First-principles data

interface between TiSb and InAlP2(110) by r2SCAN meta-GGA => interfacial energy γ 0.74 J m⁻²
interface between Yb3Ge5 and InGaP2(001) by r2SCAN meta-GGA => interfacial energy γ -0.02 J m⁻²
interface between Yb3Si5 and GaAs(001) by r2SCAN meta-GGA => interfacial energy γ -0.24 J m⁻²
interface between NbAl3 and Ga2AsSb(001) by r2SCAN meta-GGA => interfacial energy γ 1.45 J m⁻²
ErPt2 on ZnO(10-10) by r2SCAN meta-GGA => interfacial energy γ -1.05 J m⁻²
NbN on Si(110) by r2SCAN meta-GGA => interfacial energy γ 0.87 J m⁻²
interface between AgZn and InGaP2(001) by r2SCAN meta-GGA => interfacial energy γ 0.61 J m⁻²
NbN on ZnSe(001) by r2SCAN meta-GGA => interfacial energy γ 0.91 J m⁻²